Calculated properties

Cu₆InSn(112̄0) (space group P6̄m2), 5.4 Å thin film by HSE06 -> vacuum work function 4.37 eV
HfVO₄(010) (space group P2/c), 15.3 Å thin film by PBEsol -> density of states within about 0.2 eV of the Fermi energy 0.428 states/eV per atom, spin polarization near EF 99.93 %, largest local magnetic moment (spin contribution) 0.900 Bohr magnetons
Fe2Pt2PdNi (space group Cm), (010) surface, 7.6 Å film by r2SCAN -> vacuum work function 4.86 eV
silicon dioxide (space group P6₃22), Si-site Be (BeSi), 1/12 substitution by DD-RSH-CAM -> M_tot per cell 2 Bohr magnetons
ZrHg (space group P4/mmm), Ta substituting for Zr, 1 in 16 by HSE06 -> energy of substitution 1.11 eV
Zr8C3N5 (space group Cm), neutral Zr vacancy (site 3 of 8), 48-atom cell, from the pure elements by PET-OMAD-S (machine-learned potential) -> energy of formation 5.90 eV
Y₆Cu₆InGe₂ (space group C2/m) by AM05 -> density of states within about 0.4 eV of the Fermi energy 0.653 states/eV per atom
MgCdTe2 (space group Pmc21), (110) surface, 11.9 Å film by BLYP+D3(BJ) (remark: doubtful: it includes the strain energy of another functional's geometry) -> surface energy γ 0.51 J m-2